Calculated properties

the gas-phase dissociative ionization e⁻ + Fe(CO)(NO) → Fe(NO)⁺ + CO + 2 e⁻
functional: PBE0-D3(BJ)//ωB97X-D3(BJ)
remark: not checked against measurements
minimum energy thermochemically required for the reaction at 0 K: 8.76 eV

gas-phase dissociative electron attachment e⁻ + TiCl3(NEt2) → TiCl2(NEt2)⁻ + Cl
functional: r2SCAN-D4//ωB97X-D3(BJ)
remark: not checked against measurements
minimum energy thermochemically required for the reaction at 0 K: 3.34 eV

fragmentation of an isolated GeCl(OH) molecule into GeCl⁻ and OH upon electron attachment
functional: B2GP-PLYP-D3(BJ)//ωB97X-D3(BJ)
remark: not checked against measurements
minimum energy thermochemically required for the reaction at 0 K: 3.21 eV

gas-phase electron-impact dissociative ionization e + IrF2 → IrF⁺ + F + 2e
functional: ωB97M-V//ωB97X-D3(BJ)
remark: not checked against measurements
minimum energy thermochemically required for the reaction at 0 K: 14.26 eV

gas-phase dissociative electron attachment e⁻ + AsHMe2 → AsMe2 + H⁻
functional: PBE0-D3(BJ)//ωB97X-D3(BJ)
remark: not checked against measurements
minimum energy thermochemically required for the reaction at 0 K: 2.37 eV

breakup of a free Cu(OH) molecule into atomic copper and OH⁻ on electron capture
functional: CCSD(T)//ωB97X-D3(BJ)
remark: not checked against measurements
minimum energy thermochemically required for the reaction at 0 K: 1.47 eV

the gas-phase dissociative electron attachment e⁻ + SnCl2(C2H4) → SnCl(C2H4)⁻ + Cl
functional: B2GP-PLYP-D3(BJ)//ωB97X-D3(BJ)
remark: not checked against measurements
minimum energy thermochemically required for the reaction at 0 K: 2.10 eV

gas-phase dissociative electron attachment e⁻ + GeH3(iPr) → GeH2(iPr) + H⁻
functional: CCSD(T)//ωB97X-D3(BJ)
remark: not checked against measurements
minimum energy thermochemically required for the reaction at 0 K: 2.90 eV

dissociative electron attachment to gas-phase SiClI3 yielding Cl⁻ and SiI3
functional: r2SCAN-D4//ωB97X-D3(BJ)
remark: not checked against measurements
minimum energy thermochemically required for the reaction at 0 K: 0.57 eV

gas-phase electron-impact dissociative ionization Fe(C6H6) + e⁻ → C6H6⁺ + Fe + 2e⁻
functional: CCSD(T)//ωB97X-D3(BJ)
remark: not checked against measurements; some of this molecule's thresholds have a large triples correction
minimum energy thermochemically required for the reaction at 0 K: 10.05 eV

dissociative electron attachment to gas-phase ZrFCl yielding ZrF⁻ + Cl
functional: PBE0-D3(BJ)//ωB97X-D3(BJ)
remark: not checked against measurements
minimum energy thermochemically required for the reaction at 0 K: 4.39 eV

gas-phase electron-impact dissociative ionization e + WFCl2 → WFCl⁺ + Cl + 2e
functional: PBE0-D3(BJ)//ωB97X-D3(BJ)
remark: not checked against measurements
minimum energy thermochemically required for the reaction at 0 K: 12.53 eV

gas-phase electron-impact dissociative ionization GeBrI + e⁻ → Br⁺ + GeI + 2e⁻
functional: PBE0-D3(BJ)//ωB97X-D3(BJ)
remark: not checked against measurements
minimum energy thermochemically required for the reaction at 0 K: 15.14 eV

gas-phase dissociative ionization e⁻ + thiophene → C4H3S (SMILES [c]1ccsc1) + H⁺ + 2 e⁻
functional: CCSD(T)//ωB97X-D3(BJ)
remark: not checked against measurements
minimum energy thermochemically required for the reaction at 0 K: 18.53 eV

gas-phase dissociative ionization e⁻ + SiCl2(SMe2) → SiCl(SMe2)⁺ + Cl + 2 e⁻
functional: ωB97M-V//ωB97X-D3(BJ)
remark: not checked against measurements
minimum energy thermochemically required for the reaction at 0 K: 10.44 eV

gas-phase dissociative electron attachment e⁻ + OtBu → tBu + O⁻, parent molecule: tert-butoxyl radical
functional: ωB97M-V//ωB97X-D3(BJ)
remark: not checked against measurements
minimum energy thermochemically required for the reaction at 0 K: 2.50 eV

gas-phase electron-impact dissociative ionization e + SiClBrI → SiClBr⁺ + I + 2e
functional: ωB97M-V//ωB97X-D3(BJ)
remark: not checked against measurements
minimum energy thermochemically required for the reaction at 0 K: 10.65 eV

gas-phase dissociative electron attachment e⁻ + W(tBu)Cl5 → W(tBu)Cl4 + Cl⁻
functional: PBE0-D3(BJ)//ωB97X-D3(BJ)
remark: not checked against measurements
minimum energy thermochemically required for the reaction at 0 K: -1.61 eV

the gas-phase dissociative ionization e⁻ + iPr-fmd → (CH3)2CHNCHN + iPr⁺ + 2 e⁻, parent molecule: the neutral radical of the N,N'-diisopropylformamidinato ligand
functional: ωB97M-V//ωB97X-D3(BJ)
remark: not checked against measurements
minimum energy thermochemically required for the reaction at 0 K: 10.49 eV

gas-phase electron-impact dissociative ionization e + BFI → BI⁺ + F + 2e
functional: B2GP-PLYP-D3(BJ)//ωB97X-D3(BJ)
remark: not checked against measurements
minimum energy thermochemically required for the reaction at 0 K: 14.77 eV

the gas-phase dissociative electron attachment e⁻ + Ga(CH2tBu)Cl2 → GaCl2⁻ + CH2tBu
functional: B2GP-PLYP-D3(BJ)//ωB97X-D3(BJ)
remark: not checked against measurements
minimum energy thermochemically required for the reaction at 0 K: 0.13 eV

gas-phase electron-impact dissociative ionization e + IrO2I → IrO2⁺ + I + 2e
functional: r2SCAN-D4//ωB97X-D3(BJ)
remark: not checked against measurements; includes a large, rough spin-orbit shift
minimum energy thermochemically required for the reaction at 0 K: 13.25 eV

ion-pair production in the gas phase (e + BCl2(AsH3) → BCl(AsH3)⁺ + Cl⁻ + e)
functional: CCSD(T)//ωB97X-D3(BJ)
remark: not checked against measurements
minimum energy thermochemically required for the reaction at 0 K: 7.55 eV

the gas-phase dissociative electron attachment e⁻ + V(OMe)3 → V(OMe)2 + OCH3⁻
functional: B2GP-PLYP-D3(BJ)//ωB97X-D3(BJ)
remark: not checked against measurements
minimum energy thermochemically required for the reaction at 0 K: 1.89 eV